ZrMnGe [#129] was studied in r²SCAN, where its average energy of a set of vacancies equals 2.22 eV.

NbNi [#166] was studied in r²SCAN, where its average energy of a set of vacancies equals 1.71 eV.

Within r²SCAN, ScTaGe [Pnma] is found to have an average energy of a set of vacancies of 2.55 eV.

Within r²SCAN, HoBeSi [#109] is found to have an average energy of a set of vacancies of 2.57 eV.

Within r²SCAN, WRu2Ir [#123] is found to have an average energy of a set of vacancies of 3.14 eV.

Within r²SCAN, NaRhSi [#129] is found to have an average energy of a set of vacancies of 1.84 eV.

LaGa2 [P6/mmm] was studied in r²SCAN, where its average energy of a set of vacancies equals 2.14 eV.

MoNi12Zn3 [#123] was studied in r²SCAN, where its average energy of a set of vacancies equals 1.44 eV.